Computed values

- Mg<sub>5</sub>CdO<sub>6</sub> (C2/m), V<sub>O</sub>[0] (next to 6 Mg), 36-atom host supercell, chemical potentials taken from the elemental phases: LAK (remark: doubtful: it includes the strain energy of another functional's geometry) E<sub>form</sub> 7.2 eV
- InBP<sub>2</sub> (P3m1), In<sub>B</sub>[0], 36-atom host supercell, chemical potentials taken from the elemental phases: r2SCAN E<sub>form</sub> -1.3 eV
- rock-salt ZnO (Fm-3m), neutral Zn vacancy, 32-atom cell, Zn-rich: MACE-MPA-0 (machine-learned potential) E<sub>form</sub> 2.9 eV
- Sc<sub>2</sub>GaAlN<sub>4</sub> (I-4), V<sub>Ga</sub>[0], 32-atom host supercell, chemical potentials taken from the elemental phases: PBE (remark: doubtful: it includes the strain energy of another functional's geometry) E<sub>form</sub> 7.3 eV
- Mg<sub>14</sub>SnSb (Amm2), Sb<sub>Mg</sub>[0] (site 4 of 7), 32-atom host supercell, chemical potentials taken from the elemental phases: MACE-MPA-0 (machine-learned potential) E<sub>form</sub> -0.5 eV
- TiSnS<sub>4</sub> (P-3m1), V<sub>Sn</sub>[0], 24-atom host supercell, chemical potentials taken from the elemental phases: LDA (remark: doubtful: it includes the strain energy of another functional's geometry) E<sub>form</sub> 3.2 eV
- Ge<sub>2</sub>SiC (P3m1), Si<sub>Ge</sub>[0] (next to 3 C and 1 Si), 36-atom host supercell, chemical potentials taken from the elemental phases: PBE E<sub>form</sub> -0.4 eV
- TiSn<sub>3</sub>S<sub>8</sub> (R-3m), V<sub>S</sub>[0] (next to 3 Sn), 24-atom host supercell, chemical potentials taken from the elemental phases: PBEsol E<sub>form</sub> 1.1 eV
- palladium ditelluride (PdTe<sub>2</sub>) (P-3m1), O<sub>i</sub>[0], palladium-rich, 27 atoms/cell: LAK (remark: doubtful: it includes the strain energy of another functional's geometry) E<sub>form</sub> 0.5 eV
- TiMoS<sub>2</sub>Se<sub>2</sub> (P3m1), Mo<sub>Ti</sub>[0], 24-atom host supercell, chemical potentials taken from the elemental phases: LDA (remark: doubtful: it includes the strain energy of another functional's geometry) E<sub>form</sub> 1.6 eV
- Be<sub>2</sub>Zn<sub>3</sub>Se<sub>2</sub>Te<sub>3</sub> (Cm), Te<sub>Se</sub>[0] (next to 4 Be), 30-atom host supercell, chemical potentials taken from the elemental phases: r2SCAN (remark: doubtful: it includes the strain energy of another functional's geometry) E<sub>form</sub> 0.4 eV
- InAl<sub>2</sub>Sb<sub>3</sub> (P3m1), V<sub>Al</sub>[0] (site 2 of 2), 24-atom host supercell, chemical potentials taken from the elemental phases: revPBE+D3(BJ) (remark: doubtful: it includes the strain energy of another functional's geometry) E<sub>form</sub> 2.4 eV
- TaNbP2 (Imm2), neutral Nb vacancy, 32-atom cell, from the pure elements: optB88-vdW (remark: doubtful: it includes the strain energy of another functional's geometry) E<sub>form</sub> 4.4 eV
- CsKHCl (P4mm), V<sub>Cs</sub>[0], 32-atom host supercell, chemical potentials taken from the elemental phases: PET-OMat-S (machine-learned potential) E<sub>form</sub> 2.1 eV
- GeSi<sub>2</sub>N<sub>4</sub> (Imma), V<sub>Si</sub>[0] (4-fold site), 56-atom host supercell, chemical potentials taken from the elemental phases: r²SCAN+D3(BJ) E<sub>form</sub> 11.2 eV
- dicalcium nitride hydride (Ca<sub>2</sub>NH) (P-3m1), V<sub>H</sub>[0], 36-atom host supercell, chemical potentials taken from the elemental phases: PBE (remark: doubtful: it includes the strain energy of another functional's geometry) E<sub>form</sub> 1.0 eV